Computed values

gas-phase reaction TiCl2(OiPr)2 → TiCl(OiPr)2 + Cl
functional: PBE0-D3(BJ)
bond dissociation energy at 298 K (as an enthalpy): 404.7 kJ/mol
entropy change of the reaction at 298 K and 1 bar: 147 J/(mol K)

gas-phase reaction B(SH)3 → B(SH)2 + SH
functional: PBE0-D3(BJ)
remark: not checked against measurements
bond dissociation energy at 298 K (as an enthalpy): 414.5 kJ/mol
entropy change of the reaction at 298 K and 1 bar: 162 J/(mol K)